Simulation summary

Ba1 O16 Ti8 (space group P1̄) / r²SCAN+U / hole mass 8° off [101]: 23 m_0 / hole mass 8° off [101̄]: 40 m_0
CsLaMgI6 (space group P312) / r²SCAN+rVV10 / hole effective mass in the ab plane: 3.1 m_0 / hole eff. mass (c direction): 15 m_0
Be1 Te2 Zn1 (space group Cm) / r²SCAN+rVV10 / hole eff. mass (b direction): 0.20 m_0 / effective hole mass along a direction tilted 25° from the normal to the a–b plane: 0.52 m_0 / hole effective mass along [101̄]: 1.8 m_0
Cl6 K1 Y1 Zn1 (space group P3̄1c) / r²SCAN+rVV10 / hole effective mass in the ab plane: 6.7 m_0 / hole eff. mass (c direction): 49 m_0
Cu1 Mg1 Na1 Se2 (space group P2/c) / r2SCAN / hole eff. mass (b direction): 1.0 m_0 / effective hole mass along a direction tilted 12° from the normal to the a–b plane: 1.1 m_0 / effective hole mass along a direction 12° from the a axis: 2.0 m_0
C₁₆H₁₅ClN₂O₆ (space group P1̄) / r²SCAN+rVV10 / m* of holes at 15° from the normal to (100): 3.3 m_0 / hole mass mh at 12° off the b-axis: 8.6 m_0
In2CrCl2F2 (space group P-1) / r²SCAN+U+rVV10 / mh* (∥ a): 6.1 m_0 / hole mass 12° off [111]: 48 m_0
Ag2HgSI2 (space group Cmc21) / r²SCAN+rVV10 / mh* (∥ a): 1.3 m_0 / hole eff. mass (b direction): 1.8 m_0 / hole eff. mass (c direction): 2.2 m_0
Y2MnO2Se2 (space group Cmc21) / r2SCAN / mh* (∥ a): 2.6 m_0 / hole eff. mass (b direction): 2.6 m_0
H1 Lu1 Se1 (space group P6̄m2) / r2SCAN / hole effective mass in the ab plane: 0.16 m_0 / hole eff. mass (c direction): 0.91 m_0
O7 V3 Zn1 (space group Pnma) / r²SCAN+U / hole eff. mass (b direction): 15 m_0 / hole eff. mass (c direction): 24 m_0
C₁₄H₁₀O₆U (space group C2/m) / r²SCAN+rVV10 / hole effective mass perpendicular to the ab plane: 1.4 m_0 / mh* (∥ a): 4.8 m_0